DFT results

We ran r2SCAN meta-GGA on C_{S}-C_{S} in molybdenite (MoS2) (#194) (2H polytype, at the measured lattice, charge 0, atom: S with 3 Mo at 2.40 to 2.41 Å, 3.2 Å from the defect) and found that its QTAIM atomic charge of S in the ground state is -0.65 e and its defect-induced change in the Bader charge on sulfur is -0.02 e.

We ran r2SCAN meta-GGA on Al_{Si}-S_{O} in low quartz (SiO2) (charge +1, atom: S with 1 O at 1.79 Å and 1 Si at 2.18 Å, part of the defect) and found that its QTAIM atomic charge of S in the ground state is -0.16 e.

We ran r2SCAN on r2SCAN+rVV10 geometries on an S atom (in C6H5S; bonded to C, and to 2 Ru of the surface) of reacted PhSH (split into C6H5S (on O and Ru) and H (on Ru)) on Ru(0001), with a quarter layer of O in hcp hollows (2×2) (coverage 0.99 per nm²) (remark: other products may be lower) and found that its atoms-in-molecules (AIM) charge on S in the ground state is -0.16 e, its q_Bader(S) with the core hole (hole charge included) is -0.23 e and its core-hole-induced increase in the adsorbate's Bader electron count (overestimates CT) is 0.88.

We ran r2SCAN on r2SCAN+rVV10 geometries on an S atom (bonded to H and C, and to Hf of the surface; donating an H bond to O) of intact adsorbed EtSH on hydroxylated monoclinic HfO2(-111), with 2.3 terminal OH and 2.3 bridging OH per nm² (coverage 0.76 per nm²) and found that its atoms-in-molecules (AIM) charge on S in the ground state is -0.23 e, its q_Bader(S) with the core hole (hole charge included) is -0.15 e and its core-hole-induced increase in the adsorbate's Bader electron count (overestimates CT) is 0.22.

When an S atom (bonded to 3 O and C) of intact adsorbed MeSO3H on amorphous Al2O3 bearing 7.2 OH groups per square nanometer (coverage 0.90 per nm²) is calculated with r2SCAN on r2SCAN+rVV10 geometries (remark: one small patch, and a learned potential made the glass; the surface is metastable, as it has a lower form; at best metastable, as a reacted form is lower), the atoms-in-molecules (AIM) charge on S in the ground state is 3.17 e, the q_Bader(S) with the core hole (hole charge included) is 2.33 e and the core-hole-induced increase in the adsorbate's Bader electron count (overestimates CT) is 0.11.

When V_{W}-V_{W} in tungstenite (WS2) (#194) (2H polytype, at the measured lattice, charge 0) is calculated with r2SCAN meta-GGA, the S Bader charge (one atom, 4.1 Å from the defect center) is -0.57 e, the W Bader charge (one atom, 4.5 Å from the defect center) is 1.44 e, the W Bader charge (one atom, 4.6 Å from the defect center) is 1.48 e and the W Bader charge (one atom, 5.0 Å from the defect center) is 1.47 e.

When S_{Si} in 4H-SiC (#186) (4H polytype, charge +2, on the Si site with 4 C at 1.88 to 1.89 Å, atom: S with 4 C at 1.80 Å, part of the defect) is calculated with r2SCAN meta-GGA, the QTAIM atomic charge of S in the ground state is 0.50 e.

We ran r2SCAN on r2SCAN+rVV10 geometries on an S atom (bonded to H and C, and to Ti of the surface) of intact adsorbed PhSH on pristine TiN(100) (coverage 0.86 per nm²) and found that its atoms-in-molecules (AIM) charge on S in the ground state is 0.09 e, its q_Bader(S) with the core hole (hole charge included) is -0.18 e and its core-hole-induced increase in the adsorbate's Bader electron count (overestimates CT) is 0.93.